Computed values

crystal & functional & remark & d-band centroid of outermost-layer Rh measured from the Fermi level [eV] & d-band centroid of outermost-layer Zn measured from the Fermi level [eV] \\
\hline
Zn/Rh(111) surface alloy with 0.25 ML Zn in the top layer & PBEsol & the added element's arrangement is assumed & -1.71 & -6.33 \\